Relaxed structures from a DFT study of the reaction Si-H* + SiH2(NEt2)2 → Si-NEt2* + SiH3(NEt2) (ligand's swap with surface hydrogen) on Si(100)-(2×1), with one H on each dimer atom

They can include metastable forms, forms that only their symmetry keeps from distorting, and reference structures, such as a clean host or a free molecule. Many lattices were held, and may come from another functional. Learned potentials proposed many of the starting structures, and made any amorphous part.

A slab (8 C, 46 H, 2 N and 57 Si atoms), relaxed in r2SCAN+rVV10 with the first 32 atoms held:
113
Lattice="10.8715 0 0 0 10.8715 0 0 0 30" pbc="T T F"
H 0.806 0.806 6.006
H 6.239 0.804 6
H 1.912 1.912 6.006
H 7.35 1.914 6
H 3.524 3.524 6.006
H 8.957 3.522 6
H 4.63 4.63 6.006
H 10.068 4.632 6
H 0.804 6.239 6
H 6.242 6.242 6.006
H 7.348 7.348 6.006
H 1.914 7.35 6
H 3.522 8.957 6
H 8.959 8.959 6.006
H 4.632 10.068 6
H 10.066 10.066 6.006
Si 0 0 6.928
Si 5.436 0 6.928
Si 2.718 2.718 6.928
Si 8.154 2.718 6.928
Si 0 5.436 6.928
Si 5.436 5.436 6.928
Si 2.718 8.154 6.928
Si 8.154 8.154 6.928
Si 4.077 1.359 8.287
Si 9.513 1.359 8.287
Si 1.359 4.077 8.287
Si 6.795 4.077 8.287
Si 4.077 6.795 8.287
Si 9.513 6.795 8.287
Si 1.359 9.513 8.287
Si 6.795 9.513 8.287
Si 8.131 0.023 9.644
Si 5.463 2.693 9.642
Si 10.849 2.74 9.643
Si 8.177 5.41 9.642
Si 2.694 5.459 9.641
Si 0.023 8.133 9.642
Si 5.414 8.178 9.642
Si 2.74 10.849 9.643
Si 1.357 1.357 10.919
Si 4.08 4.076 10.91
Si 6.797 6.794 10.912
Si 9.512 9.513 10.92
Si 6.799 1.36 11.085
Si 9.508 4.07 11.083
Si 1.358 6.796 11.079
Si 4.079 9.516 11.081
Si 10.863 0.006 12.24
Si 2.728 2.714 12.224
Si 5.435 5.438 12.224
Si 8.157 8.146 12.23
Si 5.441 0.001 12.485
Si 8.154 2.713 12.497
Si 10.867 5.434 12.472
Si 2.718 8.158 12.476
Si 4.006 1.437 13.728
Si 1.437 4.003 13.696
Si 6.712 4.156 13.72
Si 4.153 6.725 13.713
Si 9.437 6.86 13.723
Si 6.876 9.431 13.718
Si 1.282 9.588 13.716
Si 9.585 1.28 13.753
Si 2.211 0.505 14.933
Si 0.526 2.222 14.928
Si 4.91 3.252 14.93
Si 3.208 4.943 14.921
Si 7.639 5.939 14.939
Si 5.942 7.646 14.936
Si 10.375 8.644 14.935
Si 8.668 10.335 14.948
H 2.577 0.12 16.328
H 0.209 2.641 16.32
H 5.264 2.929 16.339
H 2.829 5.313 16.318
H 8.002 5.552 16.33
H 5.565 8.024 16.332
H 10.756 8.27 16.331
H 7.819 2.316 16.428
H 8.28 10.636 16.356
H 5.976 0.887 16.946
H 10.501 4.945 17.017
H 9.723 1.508 17.76
Si 8.373 2.129 17.801
C 5.988 0.637 18.013
C 10.429 5.279 18.057
H 9.754 6.138 18.087
H 5.932 10.411 18.063
H 3.843 0.864 18.24
H 6.649 4.193 18.304
H 0.547 5.623 18.375
N 7.244 1.101 18.58
H 4.771 2.333 18.593
N 8.633 3.617 18.606
C 4.764 1.244 18.691
H 7.713 5.5 18.776
H 10.663 3.318 18.907
C 9.944 4.143 18.956
C 7.487 4.442 18.97
H 9.108 9.983 19.026
H 7.498 9.272 19.195
C 8.22 9.947 19.663
C 7.64 0.477 19.839
H 4.737 1.002 19.757
H 9.94 4.485 20.001
H 8.383 1.122 20.325
C 7.05 4.257 20.418
H 6.782 0.445 20.525
H 6.742 3.223 20.588
H 8.504 9.518 20.628
H 6.208 4.913 20.661
H 7.865 4.489 21.11

A slab (4 C, 33 H, 1 N and 56 Si atoms), relaxed in r2SCAN+rVV10 with the first 32 atoms held:
94
Lattice="10.8715 0 0 0 10.8715 0 0 0 30" pbc="T T F"
H 0.806 0.806 6.005
H 6.239 0.804 6
H 1.912 1.912 6.005
H 7.35 1.914 6
H 3.524 3.524 6.005
H 8.957 3.522 6
H 4.63 4.63 6.005
H 10.068 4.632 6
H 0.804 6.239 6
H 6.242 6.242 6.005
H 7.348 7.348 6.005
H 1.914 7.35 6
H 3.522 8.957 6
H 8.959 8.959 6.005
H 4.632 10.068 6
H 10.066 10.066 6.005
Si 0 0 6.928
Si 5.436 0 6.928
Si 2.718 2.718 6.928
Si 8.154 2.718 6.928
Si 0 5.436 6.928
Si 5.436 5.436 6.928
Si 2.718 8.154 6.928
Si 8.154 8.154 6.928
Si 4.077 1.359 8.287
Si 9.513 1.359 8.287
Si 1.359 4.077 8.287
Si 6.795 4.077 8.287
Si 4.077 6.795 8.287
Si 9.513 6.795 8.287
Si 1.359 9.513 8.287
Si 6.795 9.513 8.287
Si 8.13 0.024 9.642
Si 5.461 2.693 9.643
Si 10.847 2.74 9.641
Si 8.175 5.414 9.643
Si 2.696 5.458 9.641
Si 0.022 8.131 9.641
Si 5.415 8.176 9.642
Si 2.742 10.849 9.641
Si 1.355 1.355 10.913
Si 4.079 4.076 10.914
Si 6.798 6.799 10.92
Si 9.51 9.511 10.915
Si 6.796 1.359 11.086
Si 9.505 4.071 11.08
Si 1.358 6.794 11.078
Si 4.084 9.517 11.079
Si 2.714 2.717 12.222
Si 5.441 5.433 12.229
Si 8.15 8.165 12.239
Si 10.866 10.87 12.23
Si 8.156 2.71 12.493
Si 10.865 5.43 12.471
Si 2.724 8.156 12.469
Si 5.447 10.868 12.489
Si 9.583 1.263 13.736
Si 3.998 1.435 13.713
Si 1.425 3.998 13.709
Si 6.716 4.15 13.732
Si 4.157 6.726 13.709
Si 9.434 6.864 13.711
Si 1.291 9.585 13.707
Si 6.89 9.452 13.752
Si 2.212 0.503 14.93
Si 0.51 2.205 14.93
Si 4.892 3.247 14.925
Si 3.203 4.949 14.916
Si 7.643 5.947 14.94
Si 5.94 7.652 14.936
Si 10.4 8.626 14.928
Si 8.702 10.34 15.022
H 6.67 0.989 16.039
H 2.589 0.127 16.326
H 0.156 2.581 16.331
H 5.2 2.892 16.339
H 2.833 5.318 16.315
H 8.025 5.576 16.336
H 5.549 8.012 16.332
H 10.826 8.192 16.293
H 8.427 2.679 16.453
N 8.337 10.757 16.651
C 7.31 0.885 16.926
C 7.892 2.243 17.301
H 8.274 8.094 17.451
H 7.107 2.941 17.604
H 9.979 9.908 17.645
H 6.649 0.518 17.726
C 8.922 10.124 17.829
H 8.601 2.15 18.128
C 8.199 8.848 18.241
H 7.138 9.038 18.421
H 8.902 10.848 18.654
H 8.633 8.425 19.153

A slab (4 C, 33 H, 1 N and 56 Si atoms), relaxed in r2SCAN+rVV10 with the first 32 atoms held:
94
Lattice="10.8715 0 0 0 10.8715 0 0 0 30" pbc="T T F"
H 0.806 0.806 6.005
H 6.239 0.804 6
H 1.912 1.912 6.005
H 7.35 1.914 6
H 3.524 3.524 6.005
H 8.957 3.522 6
H 4.63 4.63 6.005
H 10.068 4.632 6
H 0.804 6.239 6
H 6.242 6.242 6.005
H 7.348 7.348 6.005
H 1.914 7.35 6
H 3.522 8.957 6
H 8.959 8.959 6.005
H 4.632 10.068 6
H 10.066 10.066 6.005
Si 0 0 6.928
Si 5.436 0 6.928
Si 2.718 2.718 6.928
Si 8.154 2.718 6.928
Si 0 5.436 6.928
Si 5.436 5.436 6.928
Si 2.718 8.154 6.928
Si 8.154 8.154 6.928
Si 4.077 1.359 8.287
Si 9.513 1.359 8.287
Si 1.359 4.077 8.287
Si 6.795 4.077 8.287
Si 4.077 6.795 8.287
Si 9.513 6.795 8.287
Si 1.359 9.513 8.287
Si 6.795 9.513 8.287
Si 8.132 0.022 9.642
Si 5.464 2.69 9.639
Si 10.848 2.742 9.643
Si 8.175 5.417 9.642
Si 2.695 5.458 9.641
Si 0.022 8.131 9.641
Si 5.413 8.177 9.644
Si 2.739 10.849 9.641
Si 1.355 1.355 10.917
Si 4.081 4.072 10.905
Si 6.799 6.8 10.921
Si 9.51 9.509 10.917
Si 6.797 1.356 11.084
Si 9.511 4.081 11.08
Si 1.359 6.796 11.079
Si 4.074 9.514 11.082
Si 2.724 2.714 12.22
Si 5.44 5.427 12.22
Si 8.155 8.159 12.246
Si 0.001 10.86 12.234
Si 8.157 2.719 12.479
Si 10.87 5.441 12.48
Si 2.715 8.156 12.481
Si 5.44 10.864 12.483
Si 9.596 1.288 13.715
Si 4.004 1.432 13.715
Si 1.445 4.005 13.702
Si 6.719 4.149 13.721
Si 4.154 6.712 13.7
Si 9.445 6.878 13.734
Si 6.881 9.451 13.741
Si 1.274 9.579 13.734
Si 2.216 0.504 14.931
Si 0.529 2.216 14.917
Si 4.922 3.227 14.932
Si 3.226 4.932 14.926
Si 7.647 5.941 14.932
Si 5.938 7.635 14.917
Si 10.341 8.681 14.958
Si 8.644 10.43 14.996
H 8.686 2.08 16.234
H 2.588 0.143 16.332
H 0.175 2.614 16.311
H 5.278 2.857 16.335
H 2.849 5.31 16.321
H 8.009 5.565 16.334
H 5.524 7.957 16.314
H 10.727 8.299 16.351
N 8.213 0.086 16.578
H 5.549 10.454 16.88
C 8.246 1.473 17.031
H 7.636 9.012 17.04
H 7.224 1.856 17.166
C 7.58 10.01 17.494
C 6.127 10.346 17.804
H 10.052 1.273 18.209
C 9.039 1.671 18.314
H 6.039 0.406 18.368
H 5.671 9.551 18.401
H 8.155 9.943 18.427
H 9.109 2.736 18.551
H 8.563 1.175 19.164

A slab (4 C, 33 H, 1 N and 56 Si atoms), relaxed in r2SCAN+rVV10 with the first 32 atoms held:
94
Lattice="10.8715 0 0 0 10.8715 0 0 0 30" pbc="T T F"
H 0.806 0.806 6.005
H 6.239 0.804 6
H 1.912 1.912 6.005
H 7.35 1.914 6
H 3.524 3.524 6.005
H 8.957 3.522 6
H 4.63 4.63 6.005
H 10.068 4.632 6
H 0.804 6.239 6
H 6.242 6.242 6.005
H 7.348 7.348 6.005
H 1.914 7.35 6
H 3.522 8.957 6
H 8.959 8.959 6.005
H 4.632 10.068 6
H 10.066 10.066 6.005
Si 0 0 6.928
Si 5.436 0 6.928
Si 2.718 2.718 6.928
Si 8.154 2.718 6.928
Si 0 5.436 6.928
Si 5.436 5.436 6.928
Si 2.718 8.154 6.928
Si 8.154 8.154 6.928
Si 4.077 1.359 8.287
Si 9.513 1.359 8.287
Si 1.359 4.077 8.287
Si 6.795 4.077 8.287
Si 4.077 6.795 8.287
Si 9.513 6.795 8.287
Si 1.359 9.513 8.287
Si 6.795 9.513 8.287
Si 8.132 0.021 9.643
Si 5.466 2.688 9.636
Si 10.848 2.741 9.644
Si 8.176 5.416 9.643
Si 2.694 5.459 9.64
Si 0.02 8.133 9.641
Si 5.413 8.177 9.644
Si 2.737 10.849 9.642
Si 1.352 1.353 10.919
Si 4.083 4.071 10.898
Si 6.8 6.801 10.921
Si 9.512 9.514 10.921
Si 6.8 1.357 11.084
Si 9.51 4.079 11.082
Si 1.355 6.797 11.077
Si 4.072 9.512 11.081
Si 2.729 2.714 12.211
Si 5.441 5.424 12.215
Si 8.161 8.157 12.246
Si 10.867 10.867 12.246
Si 8.162 2.715 12.485
Si 10.868 5.443 12.479
Si 2.709 8.154 12.48
Si 5.435 10.867 12.477
Si 9.582 1.277 13.74
Si 4.005 1.433 13.711
Si 1.449 4.004 13.688
Si 6.721 4.148 13.716
Si 4.145 6.701 13.691
Si 9.446 6.88 13.742
Si 6.862 9.437 13.73
Si 1.272 9.578 13.739
Si 2.216 0.506 14.926
Si 0.532 2.223 14.907
Si 4.93 3.221 14.932
Si 3.227 4.922 14.924
Si 7.644 5.94 14.933
Si 5.924 7.621 14.908
Si 10.337 8.689 14.966
Si 8.592 10.405 15.006
H 2.592 0.152 16.329
H 0.226 2.652 16.302
H 5.298 2.843 16.33
H 2.845 5.304 16.316
H 7.997 5.57 16.337
H 5.495 7.951 16.297
H 8.503 2.763 16.421
H 10.725 8.303 16.358
H 6.098 10.234 16.41
N 8.062 0.052 16.561
H 9.96 0.8 17.015
C 6.8 10.549 17.19
C 8.934 0.877 17.394
C 8.509 2.339 17.43
H 6.353 0.569 17.651
H 7.503 2.452 17.844
H 7.361 8.54 17.781
H 9.195 2.93 18.044
C 6.941 9.444 18.23
H 8.966 0.469 18.413
H 5.965 9.193 18.657
H 7.595 9.749 19.051

A slab (4 C, 33 H, 1 N and 56 Si atoms), relaxed in r2SCAN+rVV10 with the first 32 atoms held:
94
Lattice="10.8715 0 0 0 10.8715 0 0 0 30" pbc="T T F"
H 0.806 0.806 6.006
H 6.239 0.804 6
H 1.912 1.912 6.006
H 7.35 1.914 6
H 3.524 3.524 6.006
H 8.957 3.522 6
H 4.63 4.63 6.006
H 10.068 4.632 6
H 0.804 6.239 6
H 6.242 6.242 6.006
H 7.348 7.348 6.006
H 1.914 7.35 6
H 3.522 8.957 6
H 8.959 8.959 6.006
H 4.632 10.068 6
H 10.066 10.066 6.006
Si 0 0 6.928
Si 5.436 0 6.928
Si 2.718 2.718 6.928
Si 8.154 2.718 6.928
Si 0 5.436 6.928
Si 5.436 5.436 6.928
Si 2.718 8.154 6.928
Si 8.154 8.154 6.928
Si 4.077 1.359 8.287
Si 9.513 1.359 8.287
Si 1.359 4.077 8.287
Si 6.795 4.077 8.287
Si 4.077 6.795 8.287
Si 9.513 6.795 8.287
Si 1.359 9.513 8.287
Si 6.795 9.513 8.287
Si 8.132 0.022 9.643
Si 5.463 2.69 9.64
Si 10.848 2.742 9.643
Si 8.176 5.417 9.643
Si 2.695 5.459 9.642
Si 0.022 8.131 9.642
Si 5.413 8.178 9.644
Si 2.74 10.849 9.642
Si 1.356 1.356 10.917
Si 4.081 4.072 10.907
Si 6.799 6.801 10.922
Si 9.51 9.509 10.919
Si 6.796 1.355 11.084
Si 9.51 4.08 11.08
Si 1.359 6.796 11.081
Si 4.075 9.515 11.082
Si 2.724 2.714 12.222
Si 5.44 5.428 12.222
Si 8.155 8.159 12.247
Si 0.001 10.861 12.234
Si 8.156 2.719 12.48
Si 10.87 5.439 12.48
Si 2.716 8.155 12.482
Si 5.44 10.863 12.485
Si 9.596 1.288 13.716
Si 4.003 1.432 13.716
Si 1.444 4.005 13.704
Si 6.719 4.149 13.723
Si 4.155 6.713 13.705
Si 9.445 6.875 13.733
Si 6.883 9.452 13.744
Si 1.277 9.58 13.732
Si 2.214 0.504 14.934
Si 0.526 2.217 14.919
Si 4.92 3.227 14.933
Si 3.225 4.933 14.928
Si 7.648 5.94 14.935
Si 5.941 7.637 14.922
Si 10.347 8.674 14.953
Si 8.657 10.423 14.997
H 8.618 2.077 16.224
H 2.588 0.141 16.334
H 0.167 2.615 16.312
H 5.276 2.859 16.337
H 2.846 5.31 16.322
H 8.012 5.564 16.336
H 5.533 7.962 16.32
H 10.733 8.294 16.347
N 8.269 0.063 16.595
C 8.218 1.454 17.031
H 7.794 8.964 17.069
H 5.653 10.341 17.068
H 7.176 1.777 17.17
C 7.733 9.955 17.539
C 6.293 10.231 17.949
H 10.041 1.377 18.2
C 9.007 1.714 18.307
H 8.372 9.901 18.432
H 6.209 0.273 18.543
H 9.013 2.784 18.533
H 5.904 9.406 18.552
H 8.568 1.2 19.166

A slab (4 C, 33 H, 1 N and 56 Si atoms), relaxed in r2SCAN+rVV10 with the first 32 atoms held:
94
Lattice="10.8715 0 0 0 10.8715 0 0 0 30" pbc="T T F"
H 0.806 0.806 6.006
H 6.239 0.804 6
H 1.912 1.912 6.006
H 7.35 1.914 6
H 3.524 3.524 6.006
H 8.957 3.522 6
H 4.63 4.63 6.006
H 10.068 4.632 6
H 0.804 6.239 6
H 6.242 6.242 6.006
H 7.348 7.348 6.006
H 1.914 7.35 6
H 3.522 8.957 6
H 8.959 8.959 6.006
H 4.632 10.068 6
H 10.066 10.066 6.006
Si 0 0 6.928
Si 5.436 0 6.928
Si 2.718 2.718 6.928
Si 8.154 2.718 6.928
Si 0 5.436 6.928
Si 5.436 5.436 6.928
Si 2.718 8.154 6.928
Si 8.154 8.154 6.928
Si 4.077 1.359 8.287
Si 9.513 1.359 8.287
Si 1.359 4.077 8.287
Si 6.795 4.077 8.287
Si 4.077 6.795 8.287
Si 9.513 6.795 8.287
Si 1.359 9.513 8.287
Si 6.795 9.513 8.287
Si 8.132 0.022 9.643
Si 5.464 2.69 9.639
Si 10.848 2.742 9.644
Si 8.176 5.417 9.642
Si 2.695 5.459 9.641
Si 0.022 8.131 9.642
Si 5.413 8.178 9.644
Si 2.74 10.849 9.642
Si 1.355 1.355 10.917
Si 4.081 4.072 10.905
Si 6.799 6.801 10.921
Si 9.51 9.509 10.918
Si 6.797 1.356 11.084
Si 9.511 4.082 11.08
Si 1.359 6.797 11.08
Si 4.075 9.514 11.082
Si 2.724 2.714 12.221
Si 5.439 5.428 12.22
Si 8.155 8.159 12.246
Si 0.001 10.86 12.234
Si 8.157 2.72 12.479
Si 10.87 5.441 12.48
Si 2.714 8.155 12.482
Si 5.44 10.863 12.483
Si 9.596 1.289 13.714
Si 4.004 1.431 13.715
Si 1.445 4.006 13.702
Si 6.718 4.149 13.721
Si 4.154 6.712 13.702
Si 9.445 6.878 13.735
Si 6.882 9.452 13.742
Si 1.274 9.579 13.735
Si 2.215 0.504 14.932
Si 0.528 2.217 14.917
Si 4.921 3.226 14.932
Si 3.226 4.932 14.926
Si 7.647 5.94 14.933
Si 5.939 7.636 14.918
Si 10.341 8.681 14.959
Si 8.645 10.433 14.997
H 8.665 2.091 16.224
H 2.588 0.143 16.333
H 0.173 2.615 16.31
H 5.276 2.858 16.336
H 2.847 5.309 16.321
H 8.01 5.564 16.334
H 5.526 7.959 16.315
H 10.73 8.297 16.35
N 8.218 0.092 16.58
H 5.56 10.451 16.895
C 8.234 1.482 17.026
H 7.655 9.016 17.046
H 7.208 1.852 17.163
C 7.595 10.013 17.5
C 6.14 10.338 17.816
H 10.049 1.326 18.198
C 9.027 1.698 18.307
H 6.048 0.393 18.389
H 5.691 9.535 18.408
H 8.175 9.95 18.431
H 9.071 2.765 18.545
H 8.566 1.191 19.159

A free molecule (4 C, 13 H, 1 N and 1 Si atoms), relaxed in r2SCAN+rVV10:
19
pbc="F F F"
H 0.033 -2.329 -1.542
Si 0.927 -1.365 -0.858
H 1.653 -0.574 -1.896
H 1.966 -2.108 -0.102
C -1.979 0.647 -1.084
C -1.519 -0.378 -0.051
N -0.076 -0.417 0.172
C 0.447 0.753 0.87
C 1.849 0.532 1.411
H -1.529 0.44 -2.06
H -1.703 1.663 -0.793
H -3.066 0.617 -1.199
H -2.006 -0.174 0.913
H -1.846 -1.375 -0.36
H 0.45 1.647 0.224
H -0.232 0.976 1.705
H 1.88 -0.334 2.076
H 2.572 0.368 0.606
H 2.181 1.412 1.967
